Calculated properties

r²SCAN-D4/SMD//B3LYP-D4 predicts that the aqueous oxidation of the Ge-Ge bond of GeH3-GeH3 (a cluster model of germanium) by H2SO5 (3 further explicit waters, etchant at 1 mol/L, its parts already together, one-step oxidation) (remark: this method missed its lab check; the change with temperature is unreliable; B3LYP-D4 and ωB97M-V disagree, so the saddle may be misplaced; ωB97M-V's barriers for Ge and SiGe are far above those from measured etch rates) has a log10 of the reaction rate per bond in 1/s from the Eyring equation at 80 °C with the preassociated etchant complex at 1 M of -1.7 and a log10 of the reaction rate per bond in 1/s from the Eyring equation at 130 °C with the preassociated etchant complex at 1 M of -0.8.
ωB97M-V/C-PCM//B3LYP-D4 gives the aqueous cleavage of the Ti-N bond of Ti(NH2)3-NHTi(NH2)3 (a cluster model of a nitrogen-rich nitride of Ti) by water (3 further explicit waters, in pure water, hydrolysis) (remark: this method missed its lab check; the metal has fewer neighbors than in many solids, so may react far more easily than its film; the metal may hold too few waters; ωB97M-V's barriers on metals are below measured ones; forms with a further bridge, which can be much lower, were left out) a common logarithm of the transition-state theory (TST) rate per bond per second in pure water at 25 °C of 7.1.
PBE0-D3(BJ)/SMD//B3LYP-D4 predicts that the splitting of the Si–O linkage of Si(NH2)2(OH)-OSiH3 (a molecular model of silicon oxynitride) by the H2PO4⁻ anion in aqueous media (1 M etchant, 3 more waters treated explicitly, associative channel) (remark: this method missed its lab check; the change with temperature is unreliable; probably overstates the barrier, as another protonated group would leave first) has a log10 of the Eyring rate constant per bond (s⁻¹) at 80 °C and 1 M etchant of 3.6 and a log10 of the Eyring rate constant per bond (s⁻¹) at 160 °C and 1 M etchant of 5.4.
DLPNO-CCSD(T)/CBS//B3LYP-D4 plus ωB97M-V/SMD solvation predicts that the scission of the Si-N bond of Si(OH)3-NH2 (a Si3N4 model cluster) by HF2⁻ in aqueous solution (1 extra explicit H2O, 1 M etchant, associative mechanism) (remark: this method missed its lab check; the change with temperature is unreliable; with so few waters the barrier may be far off; ωB97M-V's Si-N barriers are far below those from measured etch rates) has a log10 of the Eyring rate constant per bond (s⁻¹) at 80 °C and 1 M etchant of 4.0.
LC-ωPBE-D3(BJ)/SMD//B3LYP-D4 predicts that the aqueous oxidation of the Ge-H bond of GeH2(GeH3)-H (a germanium cluster model) by H2O2 with HCl (1 mol dm⁻³ preassociated etchant, 3 further water molecules treated explicitly, oxidation in one elementary step) (remark: this method missed its lab check; the change with temperature is unreliable; B3LYP-D4 and ωB97M-V disagree, so the saddle may be misplaced; ωB97M-V's barriers for Ge and SiGe are far above those from measured etch rates) has a log10 of the reaction rate per bond in 1/s from the Eyring equation at 80 °C with the preassociated etchant complex at 1 M of -10.5.
r²SCAN-D4/SMD//B3LYP-D4 predicts that the aqueous oxidation of the Si-Si bond of Si(OH)3-SiH(SiH3)2 (a cluster model of silicon) by HO2⁻ (3 further explicit waters, etchant at 1 mol/L, multistep oxidation) (remark: this method missed its lab check; the change with temperature is unreliable) has a log10 of the Eyring rate constant per bond (s⁻¹) at 80 °C and 1 M etchant of 7.3.
ωB97M-V/C-PCM//B3LYP-D4 predicts that the aqueous cleavage of the Si-Br bond of Si(SiH3)3-Br (a cluster model of silicon after a halogen's etch) by HF2⁻ (1 further explicit water, etchant at 1 mol/L, associative path) (remark: this method missed its lab check; the change with temperature is unreliable; rough, as its top isn't a saddle; with so few waters the barrier may be far off) has a log10 of the Eyring rate constant per bond (s⁻¹) at 80 °C and 1 M etchant of 6.9.
PBE0-D3(BJ)/SMD//B3LYP-D4 gives W-O bond breaking by Cl⁻(aq) in WO3 modeled as a WO2(OH)-OWO2OH cluster (3 additional explicit waters, etchant concentration 1 mol/L, via initial coordination of the entering group to the metal) (remark: this method missed its lab check; the change with temperature is unreliable; rough, as its top isn't a saddle; the metal has fewer neighbors than in many solids, so may react far more easily than its film; the metal may hold too few waters; ωB97M-V's barriers on metals are below measured ones; forms with a further bridge, which can be much lower, were left out) a log10 of the Eyring rate constant per bond (s⁻¹) at 80 °C and 1 M etchant of 6.1.
LC-ωPBE-D3(BJ)/SMD//B3LYP-D4 predicts that the aqueous cleavage of the Si-Si bond of SiH(SiH3)2-SiH3 (a cluster model of silicon) by HF (4 further explicit waters, etchant at 1 mol/L, associative path) (remark: this method missed its lab check; the change with temperature is unreliable) has a log10 of the Eyring rate constant per bond (s⁻¹) at 80 °C and 1 M etchant of -8.4.
r²SCAN-D4/SMD//B3LYP-D4 gives Si-O bond breaking by OH⁻(aq) in SiO2 modeled as a Si(OSiH3)(OH)2-OSiH3 cluster (1 M etchant, 2 more waters treated explicitly, associative channel) (remark: this method missed its lab check; the change with temperature is unreliable) a log10 of the Eyring rate constant per bond (s⁻¹) at 80 °C and 1 M etchant of 4.6.
ωB97M-V/C-PCM//B3LYP-D4 gives the aqueous cleavage of the Ge-Ge bond of GeH3-GeH3 (a cluster model of germanium) by F⁻ with NH4⁺ (direct reaction with 1 M pre-associated etchant without forming an adduct, 3 extra explicit solvent waters) (remark: this method missed its lab check; the change with temperature is unreliable; ωB97M-V's barriers for Ge and SiGe are far above those from measured etch rates) a log10 of the reaction rate per bond in 1/s from the Eyring equation at 80 °C with the preassociated etchant complex at 1 M of -9.7.
r²SCAN-D4/SMD//B3LYP-D4 predicts that the aqueous cleavage of the Hf-O bond of HfF3-OSi(OH)3 (a cluster model of a silicate of Hf) by water (3 further explicit waters, in pure water, hydrolysis) (remark: this method missed its lab check; the change with temperature is unreliable; the metal has fewer neighbors than in many solids, so may react far more easily than its film; the metal may hold too few waters; ωB97M-V's barriers on metals are below measured ones; forms with a further bridge, which can be much lower, were left out) has a common logarithm of the transition-state theory (TST) rate per bond per second in pure water at 80 °C of 4.3 and a common logarithm of the transition-state theory (TST) rate per bond per second in pure water at 160 °C of 5.8.